{"compound": "Mg6Zn3HgS2Te8", "space_group": "Cm", "system": "+2% biaxial strain in the (100) plane", "method": "HSE06", "calculated minimum vertical band gap [eV]": 1.749, "E_strained − E_unstrained [meV atom⁻¹]": 3.512, "mean in-plane stress (negative in compression) [GPa]": 0.888}
{"compound": "Ti2Fe", "space_group": "I4/mmm", "system": "+0.5% biaxial strain in the (110) plane", "method": "PBEsol", "atomic volume [A^3/atom]": 13.8}